Simulation summary

the reaction CHCHCHCCCHO* → CCHCHCCCHO* + H* on Rh(211) was studied in rev-vdW-DF2, where its length of the breaking C-H bond in the transition state equals 1.55 Å, its imaginary frequency of the transition state (magnitude, rigid slab) equals 745 cm^-1, its net Bader charge of the adsorbate at the transition state equals -0.97 e and its zero-point energy correction to the forward activation energy equals -0.14 eV.

the surface step CH2CHCCH2* + O* → CH2CCHCH* + OH* on the (111) face of iridium was studied in rev-vdW-DF2, where its length of the breaking C-H bond in the transition state equals 1.39 Å, its H-O bond length in the transition state (forming bond) equals 1.27 Å, its imaginary frequency of the transition state (magnitude, rigid slab) equals 1574 cm^-1, its net Bader charge of the adsorbate at the transition state equals -0.88 e and its zero-point energy correction to the forward activation energy equals -0.16 eV.

CH2N* dissociation to HCN* + H* on the TiN(100) surface exposing both N and Ti was studied in rev-vdW-DF2, where its length of the breaking C-H bond in the transition state equals 2.24 Å, its imaginary frequency of the transition state (magnitude, rigid slab) equals 82 cm^-1, its net Bader charge of the adsorbate at the transition state equals -0.61 e and its zero-point energy correction to the forward activation energy equals -0.14 eV.

the surface step CH3C(O)O* + O* → CH2C(O)O* + OH* on the (110) face of molybdenum was studied in rev-vdW-DF2, where its length of the breaking C-H bond in the transition state equals 1.60 Å, its H-O bond length in the transition state (forming bond) equals 1.12 Å, its imaginary frequency of the transition state (magnitude, rigid slab) equals 649 cm^-1, its net Bader charge of the adsorbate at the transition state equals -1.89 e and its zero-point energy correction to the forward activation energy equals -0.11 eV.

Within rev-vdW-DF2, the reaction tmm* + O* → CH2C(CH)CH2* + OH* on Ru(0001) (tmm: trimethylenemethane) is found to have a length of the breaking C-H bond in the transition state of 1.50 Å, a H-O bond length in the transition state (forming bond) of 1.24 Å, an imaginary frequency of the transition state (magnitude, rigid slab) of 1521 cm^-1, a net Bader charge of the adsorbate at the transition state of -1.20 e and a zero-point energy correction to the forward activation energy of -0.20 eV.

Within rev-vdW-DF2, the decomposition of surface-bound C2H4 to surface-bound CH2CH and hydrogen adatom on Ni(111) is found to have a length of the breaking C-H bond in the transition state of 1.75 Å, an imaginary frequency of the transition state (magnitude, rigid slab) of 774 cm^-1, a net Bader charge of the adsorbate at the transition state of -0.35 e and a zero-point energy correction to the forward activation energy of -0.15 eV.